{"formula": "the transition state for diffusion of B into the Al-terminated Al3Ti(110) surface", "case": "1.4 B atoms/nm², between its most stable site up to 2.15 Å deep and that 2.15 to 5 Å deep", "xc": "rev-vdW-DF2", "vibrational frequency of B in the fixed host (lower of two modes across the path) [cm⁻¹]": 499, "vibrational frequency of B in the fixed host (higher of two modes across the path) [cm⁻¹]": 773}